First-principles data

Q: What does HSE06-D3(BJ)//r2SCAN+rVV10 give for the reaction Mo(CO)6 → MoC6O6* (in which its C bonds to the surface's O) on aminated monoclinic HfO2(001), with 3.8 bridging NH2 and 3.8 bridging OH per nm² (1.06 nm² cell) (remark: r2SCAN+rVV10 missed its lab check on barriers; the slab has a lower form)?
A: The activation barrier relative to the adsorbed state is 0.66 eV and the ΔE‡ relative to the separated reactants is -0.10 eV.